Calculated properties

titanium arsenide (space group P-6m2, no. 187), -3% (0001) biaxial strain, out-of-plane dimension fixed
functional: HSE
electronic DOS in a window of about ±0.2 eV centered on the Fermi energy: 0.207 states/eV per atom
degree of spin polarisation around E_F: 11.09 %
highest spin moment of any atom: 0.663 μ_B
strain-induced change in total energy: 26.14 meV atom⁻¹
direction-averaged in-plane stress σ_ip (positive for tension): -8.675 GPa